First-principles data

clean copper (111) surface, reaction Ru(C6H6)(chd) → C12H13Ru* + H* (by C-H scission; Ru(C6H6)(chd) = (benzene)(1,3-cyclohexadiene)ruthenium) at a full inhibitor layer of aniline (bound by aniline → C6H6N* + ½ H2; 5.4 per nm²), less one molecule per cell,, surface cell area 1.48 nm², p = 10 Pa; transition-state theory on rev-vdW-DF2//r2SCAN+rVV10 (remark: not checked against measurements; a higher saddle may lie on the way; a surface atom is drawn up, over an unknown barrier; an unconfirmed saddle; assumes that the H is carried off; with estimated vibrations); log10 of the site-normalized net reaction rate in s⁻¹ at 150 °C, with competing channels neglected -37.3; log10 of the site-normalized net reaction rate in s⁻¹ at 250 °C, with competing channels neglected -30.3; log10 of the site-normalized net reaction rate in s⁻¹ at 350 °C, with competing channels neglected -25.5
clean tantalum (110) surface, HfCl4 adsorbed on a full inhibitor layer of aniline (bound by aniline → C6H6N* + ½ H2; 2.4 per nm²), less one molecule per cell,, lateral cell area: 1.23 nm²; transition-state theory on rev-vdW-DF2//r2SCAN+rVV10 (remark: not checked against measurements; with estimated vibrations); Arrhenius E_a for molecular desorption at 250 °C 2.88 eV; log10 of the molecular desorption rate constant in s⁻¹ at 150 °C -16.3; log10 of the molecular desorption rate constant in s⁻¹ at 250 °C -9.8; log10 of the molecular desorption rate constant in s⁻¹ at 350 °C -5.3
H-passivated Si(110) with a single H bonded to every outermost Si atom, reaction Ge2H6 → GeH2(GeH3)* + H* (opening one of the surface's Si-Si bonds), surface cell area 1.25 nm², p = 10 Pa; transition-state theory on r2SCAN+rVV10 (remark: this method missed its lab check on sticking probabilities; a higher saddle may lie on the way; other bonds change too; the product can fall back, so it assumes a further step that takes 1 s); log10 of the site-normalized net reaction rate in s⁻¹ at 150 °C, with competing channels neglected -25.2; log10 of the site-normalized net reaction rate in s⁻¹ at 250 °C, with competing channels neglected -20.3; log10 of the site-normalized net reaction rate in s⁻¹ at 350 °C, with competing channels neglected -18.2; log10 of the site-normalized net reaction rate in s⁻¹ at 450 °C, with competing channels neglected -17.3
clean tungsten (110) surface, (cyclopentadienyl)tris(dimethylamido)hafnium adsorbed on a full inhibitor layer of (dimethylamino)dimethyl(octyl)silane (bound by SiMe2(nOct)(NMe2) → SiC11H26N* + CH3*; 1.3 per nm²), lateral cell area: 1.48 nm²; optB88-vdW//r2SCAN+rVV10 (remark: not checked against measurements); adsorption energy for molecular (undissociated) adsorption, negative if favorable -1.21 eV
clean ruthenium (0001) surface, reaction SiC2H5Cl2* → SiCH3Cl* + CH2* + Cl* at a full inhibitor layer of dichlorodimethylsilane (bound by SiMe2Cl2 → SiC2H5Cl2* + ½ H2; 2.5 per nm²), lateral cell area: 1.57 nm²; r2SCAN+rVV10 (remark: this method missed its lab check on layers' densities and losses; other bonds change too; some of the layer's molecules broke further as it was packed; the products may lie far above their lowest places); reaction energy excluding product desorption -1.34 eV
amorphous Si2N2O with 1.7 NH2, 3.4 OH and 3.4 NH per nm², tetrakis(tert-butoxo)hafnium adsorbed, 1.18 nm² cell; HSE06-D3(BJ)//r2SCAN+rVV10 (remark: not checked against measurements; a lower, reacted state exists; crowded by its periodic images; one patch of a glass that a learned potential made; the slab has a lower form); adsorption energy for molecular (undissociated) adsorption, negative if favorable -1.33 eV
a-HfO₂ with an OH site density of 6.7 sites/nm², reaction [C7H5O2]* + HfCl4 → Cl* + [C7H5O2]HfCl3* at a full inhibitor layer of benzoic acid (bound by PhCOOH + OH* → C7H5O2* + H2O; 5.0 per nm²), surface cell area 1.19 nm², p = 10 Pa; transition-state theory on ωB97M-V//r2SCAN+rVV10 (remark: not checked against measurements; from a constrained structure, not a true saddle; one patch of a glass that a learned potential made; the final products' energy is unknown; with estimated vibrations); log10 of the site-normalized net reaction rate in s⁻¹ at 150 °C, with competing channels neglected -34.6; log10 of the site-normalized net reaction rate in s⁻¹ at 250 °C, with competing channels neglected -28.2; log10 of the site-normalized net reaction rate in s⁻¹ at 350 °C, with competing channels neglected -23.9
methylated amorphous SiO2 (a model of SiOCH), with 2.8 Si-CH3 and 1.4 OH per nm², carrying the product of O-H* + CoCp2 → O-Co(C5H5)* + CpH, reaction Co(C5H5)* + H2 → CoH(C5H5)* + H* (with that H on an atom that held the fragment), 1.45 nm² cell, gas at 10 Pa; transition-state theory on rev-vdW-DF2//r2SCAN+rVV10 (remark: not checked against measurements; a spin crossing wasn't calculated; one patch of a glass that a learned potential made; the precursor's own reaction is doubtful; the product can fall back, so it assumes a further step that takes 1 s; the slab may have a lower form; with estimated vibrations); log10 of the site-normalized net reaction rate in s⁻¹ at 150 °C, with competing channels neglected -11.1; log10 of the site-normalized net reaction rate in s⁻¹ at 250 °C, with competing channels neglected -11.2; log10 of the site-normalized net reaction rate in s⁻¹ at 350 °C, with competing channels neglected -11.3; log10 of the site-normalized net reaction rate in s⁻¹ at 450 °C, with competing channels neglected -11.4
clean TiN(100), reaction C4H10N* → C4H9N + H* at a full inhibitor layer of butylamine (bound by BuNH2 → C4H10N* + ½ H2; 5.6 per nm²), lateral cell area: 1.78 nm²; transition-state theory on rev-vdW-DF2//r2SCAN+rVV10 (remark: r2SCAN+rVV10 missed its lab check on layers' densities and losses); log10 of the site-normalized net reaction rate in s⁻¹ at 150 °C, with competing channels neglected -5.1; log10 of the site-normalized net reaction rate in s⁻¹ at 250 °C, with competing channels neglected -0.6; log10 of the site-normalized net reaction rate in s⁻¹ at 350 °C, with competing channels neglected 2.5; log10 of the site-normalized net reaction rate in s⁻¹ at 450 °C, with competing channels neglected 4.7
β-Si3N4(0001) with 6.0 OH and 6.0 NH per nm², carrying the product of O-H* + Mo(MeCp)(CO)2(NO) → O-Mo(CO)2(NO)* + MeCpH, reaction Mo(CO)2(NO)* + H2 → MoH(CO)2(NO)* + H* (with that H on an atom that held the fragment), 1.50 nm² cell; r2SCAN+rVV10 (remark: the precursor's own reaction is doubtful; the slab has a lower form); H–N bond length of the newly formed bond in the product 1.05 Å; Mo–H bond length of the newly formed bond in the product 1.84 Å
wz-CoO(0001) with 5.7 bridging OH nm⁻², as a model of the native oxide on cobalt, reaction Ru(tmm)(CO)3 → Ru(tmm)(CO)2* + CO (Ru(tmm)(CO)3 = tricarbonyl(trimethylenemethane)ruthenium) at a full inhibitor layer of aniline (bound by aniline + OH* → C6H6N* + H2O; 3.6 per nm²), surface cell area 1.40 nm², p = 10 Pa; transition-state theory on optB88-vdW//r2SCAN+rVV10 (remark: not checked against measurements; from a constrained structure, not a true saddle; this method nearly closes the oxide's gap; with estimated vibrations); log10 of the site-normalized net reaction rate in s⁻¹ at 150 °C, with competing channels neglected -18.6; log10 of the site-normalized net reaction rate in s⁻¹ at 250 °C, with competing channels neglected -15.1; log10 of the site-normalized net reaction rate in s⁻¹ at 350 °C, with competing channels neglected -12.8
bare cubic TaN(100), distorted, reaction HfCp2Cl2 → C10H9Cl2Hf* + H* (by C-H scission, with the H going to the surface's N; HfCp2Cl2 = dichlorobis(cyclopentadienyl)hafnium), lateral cell area: 1.54 nm²; r2SCAN+rVV10 (remark: a structure isn't fully relaxed; the ideal slab's distortion is peculiar to this cell); H–N separation at the saddle point for the bond that forms 1.31 Å; C–H separation at the saddle point for the bond that breaks 1.43 Å; TS imaginary frequency (lower bound) 1336 cm-1
clean molybdenum (110) surface, tricarbonyl(trimethylenemethane)ruthenium adsorbed on a full inhibitor layer of bis(dimethylamino)dimethylsilane (bound by SiMe2(NMe2)2 → SiC6H17N2* + ½ H2; 2.0 per nm²), less one molecule per cell,, lateral cell area: 1.54 nm²; r2SCAN+rVV10 (remark: the adsorbed molecule has taken so much charge that it has all but reacted; the inhibitors move aside, over an unknown barrier); d(Ru_ads–Mo_surf), shortest 2.61 Å
native-oxide model for ruthenium consisting of a disordered RuO₂ layer on Ru(0001) with 3.8 OH per square nanometre, reaction C2H3O2* + H2 → AcOH + H* at a full inhibitor layer of acetic acid (bound by AcOH + OH* → C2H3O2* + H2O; 3.8 per nm²), lateral cell area: 1.57 nm²; optB88-vdW//r2SCAN+rVV10 (remark: r2SCAN+rVV10 missed its lab check on layers' densities and losses; its electronic state is in doubt; one patch of a glass that a learned potential made); activation energy E_a referenced to the adsorbed state 0.83 eV; TS energy relative to separated reactants 0.71 eV; reaction energy with the products still adsorbed, referenced to the separated reactants 0.69 eV; ΔE_rxn (separated reactants → separated products) 1.35 eV; product desorption energy 0.65 eV
CoSi₂(111) terminating in a Si-Co-Si sandwich layer, without adsorbates, reaction MoF6 → MoF5* + F*, surface cell area 1.10 nm², p = 10 Pa; transition-state theory on r2SCAN+rVV10 (remark: this method missed its lab check on sticking probabilities; a higher saddle may lie on the way; a lower path may exist; a structure isn't fully relaxed; includes a rearrangement of the surface; other bonds change too; the adsorbed molecule has a nearly broken bond; the product can fall back, so it assumes a further step that takes 1 s; the saddle covers only part of the step; the saddle may be that of another motion); log10 of the site-normalized net reaction rate in s⁻¹ at 150 °C, with competing channels neglected 3.3; log10 of the site-normalized net reaction rate in s⁻¹ at 250 °C, with competing channels neglected 2.6; log10 of the site-normalized net reaction rate in s⁻¹ at 350 °C, with competing channels neglected 2.1; log10 of the site-normalized net reaction rate in s⁻¹ at 450 °C, with competing channels neglected 1.7
model native oxide of W: a-WO₃, 4.1 OH nm⁻², reaction O-H* + Ru(EtCp)(dmpd) → O-Ru(dmpd)* + EtCpH (Ru(EtCp)(dmpd) = (2,4-dimethylpentadienyl)(ethylcyclopentadienyl)ruthenium), surface cell area 1.46 nm², p = 10 Pa; transition-state theory on r2SCAN+rVV10 (remark: this method missed its lab check on sticking probabilities; one patch of a glass that a learned potential made); log10 of the site-normalized net reaction rate in s⁻¹ at 150 °C, with competing channels neglected 0.8; log10 of the site-normalized net reaction rate in s⁻¹ at 250 °C, with competing channels neglected 0.5; log10 of the site-normalized net reaction rate in s⁻¹ at 350 °C, with competing channels neglected 0.2; log10 of the site-normalized net reaction rate in s⁻¹ at 450 °C, with competing channels neglected 0.0